At the GGA-PBEsol level, SrGeTeS6 (P-31m) (remark: doubtful: it includes the strain energy of another functional's geometry) shows a configurational energy (P312 ordering taken as zero) of 62.56 meV per atom.
At the LDA level, Ge4Se3Te (P4mm) shows a conduction-band effective mass of 0.20 m₀.
According to GGA-PBEsol, hexagonal TlGeN<sub>2</sub> (P6<sub>3</sub>/mmc) (under 1.5 GPa) has a calculated E<sub>gap</sub> of 0.00 eV.
According to r²SCAN, monoclinic Co<sub>2</sub>Ni<sub>2</sub>SiGe<sub>3</sub> (Pm) (under uniaxial strain of -2% in the [010] direction) has a D(E) averaged from about 0.2 eV below to about 0.2 eV above E<sub>F</sub> of 0.353 states/eV per atom.
At the LDA level, hexagonal MoN (P6<sub>3</sub>/mmc) (-1.6% (10-10) biaxial strain) shows a D(E) averaged from about 0.2 eV below to about 0.2 eV above E<sub>F</sub> of 0.387 states/eV per atom.
At the PET-OMat-S (machine-learned potential) level, trigonal ZrSiC<sub>2</sub> (P3m1) shows an average volume per atom of 13.5 A^3/atom.
At the MACE-MPA-0 (machine-learned potential) level, tetragonal BaTaPO<sub>2</sub> (P4/mmm) shows an incompressibility of 118 GPa.
Experiment gives TiC (Fm-3m) a Poisson's ratio of 0.19 (bulk value), a longitudinal speed of sound of 10.09 km/s (ceramic, 96% dense, pulse-echo ultrasonic), a transverse speed of sound of 6.1 km/s (ceramic, 96% dense, pulse-echo ultrasonic) and a Debye temperature of 845 K (calorimetric, per gram-atom of alloy, low-temperature heat capacity). At the AM05 level, rock-salt TiC shows an isotropic Poisson ratio (VRH) of 0.212, a polycrystalline longitudinal sound velocity of 10.23 km/s, a v<sub>t</sub> (polycrystal) of 6.186 km/s and a Debye temperature from elastic wave velocities of 947.7 K.